{"formula": "ordered Co3Al2.5Ga1.5", "sg": "No. 6", "case": "ordering with Pm symmetry, 50% of pairs unlike", "xc": "r2SCAN+rVV10", "remark": "doubtful: it includes the strain energy of another functional's geometry", "ΔE relative to the Pm ordered structure (75% unlike pairs) [meV per atom]": 0.966}